Calculated properties

[r2SCAN+D3(BJ)] SiSn7 (P-43m, No. 215): DOS within ~0.4 eV of EF = 0.058 states/eV per atom